Simulation summary

ordered Si0.5Sn0.5 in P4122, tetragonal, under +1.8% shear between [100] and [001] by HSE12s => calculated band gap 0.34 eV
NiPd3Ti2Ge3 in Amm2, orthorhombic, (001) biaxial strain, ε_∥ = -2.25%, ε_⊥ = 0 by optB88-vdW => density of states within about 0.2 eV of the Fermi level 0.904 states/eV per atom
SnAl4C2Se in P-6m2, hexagonal by GGA-PBEsol => formation energy -0.12 eV/atom
SrAuCu4 in P-6m2 by PET-OMat-S (machine-learned potential) => bulk modulus 83 GPa